Computed values

Hg2AgBSe4 (space group No. 82), Ga at the Hg position (GaHg) (site 1 of 2), 1 out of 8
functional: DFT-LDA
remark: doubtful: it includes the strain energy of another functional's geometry
substitution energy: -0.18 eV

Ni2Fe, (001) thin film, approximately 9 Å thick, with Mn on the outermost Fe sites
functional: GGA-PBEsol
calculated band gap: 0.00 eV

beta-Y2Si2O7 (space group C2/m), Ge substituting for O (site 1 of 3), 1 in 21
functional: r²SCANh
calculated maximum bandgap in the neighbourhood of the Fermi energy: 2.971 eV
calculated energy separation between the highest filled and lowest empty states: 2.221 eV

InCu2 (space group No. 227), Cd at the In position (CdIn), 1 out of 8
functional: r²SCAN
remark: doubtful
substitution energy: 0.24 eV

SnFe2Ta (space group No. 225), neutral vacancy on the Fe sublattice (VFe), relative to the pure elements, supercell of 32 atoms
functional: PET-OMat-S (machine-learned potential)
remark: not the ground state
E_form: 0.31 eV

VSr2N3 (space group No. 15)
functional: PET-OMAD-S (machine-learned potential)
volume per atom: 15.6 A^3/atom

Y2CaSe4 (space group No. 10), Bi at the Se position (BiSe) (4-fold site), 1 out of 16
functional: PBEsol+SOC
remark: doubtful
net μ_spin per cell: 0.493 μ_B
highest spin magnetic moment among all atomic sites: 0.144 μ_B
magnitude of the largest atomic orbital magnetic moment: 0.034 μ_B

MnKRbF6 (110) surface (space group No. 216), 8.8 Å thick film
functional: vdW-DF-C09
highest spin magnetic moment among all atomic sites: 2.598 μ_B

YSi (yttrium monosilicide) (space group No. 63)
functional: DFT-LDA
electronic DOS in a window of about ±0.4 eV centered on the Fermi energy: 0.576 states/eV per atom

NiPd3Se6 (space group No. 146), Br at the Se position (BrSe) (site 1 of 2), 1 out of 24
functional: optB88-vdW
remark: doubtful
electronic DOS in a window of about ±0.4 eV centered on the Fermi energy: 0.524 states/eV per atom

AuK5Cl4 (010) surface (space group No. 12), 6.7 Å thick film
functional: GGA-PBEsol
γ_surf: 0.27 J m-2

SnCdPbTe3 (010) surface (space group No. 44), 12.6 Å thick film
functional: PET-OMAD-S (machine-learned potential)
γ_surf: 0.16 J m-2

MnCaCl6 (space group No. 5)
functional: r²SCAN+rVV10
highest spin magnetic moment among all atomic sites: 2.993 μ_B

GaCuTi4N2 (space group No. 187), neutral vacancy on the Ti sublattice (VTi) (site 1 of 2), relative to the pure elements, supercell of 32 atoms
functional: r²SCAN
E_form: 3.51 eV

ScGe (scandium monogermanide) (space group No. 15)
functional: HSE
electronic DOS in a window of about ±0.4 eV centered on the Fermi energy: 0.390 states/eV per atom

PbSe2 (lead diselenide) (space group No. 140), Mn at the Pb position (MnPb), 1 out of 8
functional: BLYP
calculated energy separation between the highest filled and lowest empty states: 0.000 eV